DFT results

Rb2MnSe2 in Ibam / r2SCAN+rVV10 (remark: not the ground state) / largest on-site spin moment 4.442 μ_B
Nb2MoSi2 in No. 127 / r2SCAN meta-GGA / N(E) within ~0.4 eV of E_F 0.574 states/eV per atom / shear modulus (VRH average) 130.8 GPa / Hill Young's modulus E_H 326.6 GPa / C11 395.7 GPa / C12 141.9 GPa / C13 144.2 GPa
(110)-oriented TiPdZnAl surface in No. 216, film thickness 4.4 Å / GGA-PBEsol / N(E) within ~0.2 eV of E_F 1.123 states/eV per atom
Rh4GaAl3 in No. 123 / GGA-PBEsol / N(E) within ~0.4 eV of E_F 0.370 states/eV per atom
NaPb2O6I in No. 14, point defect P_O (site 1 of 3), 1 out of 24 / DD-RSH-CAM (remark: doubtful) / computed maximum gap around the Fermi energy 2.101 eV
Si3C4 in No. 44 / OFR2 / N(E) within ~0.4 eV of E_F 0.110 states/eV per atom
(001)-oriented Cr2Rh5 surface in No. 15, film thickness 16.9 Å / GGA-PBEsol / computed E_g 0.0 eV
AgGaTe2 in P21/c, (010) surface, 8.2 Å film / GGA-PBEsol / computed E_g 1.1 eV [experiment: bulk AgGaTe2 (chalcopyrite, I-42d): band gap = 1.32 eV (298 K, direct)]
SmBiO2Br2 in No. 99 / r2SCAN meta-GGA / mean atomic volume 21 A^3/atom
Sn2AsTe in P-3m1, neutral Sn vacancy (next to 6 Te), 36-atom cell, from the pure elements / BEEF-vdW (remark: doubtful: it includes the strain energy of another functional's geometry) / defect formation energy 0.2 eV
Zr2Co2Al in Immm, (010) surface, 7.8 Å film / GGA-PBEsol / N(E) within ~0.2 eV of E_F 0.724 states/eV per atom
Nb10Sn7 in No. 162, point defect Cd_Sn (6-fold site), 1 out of 14 / r2SCAN meta-GGA / N(E) within ~0.4 eV of E_F 0.550 states/eV per atom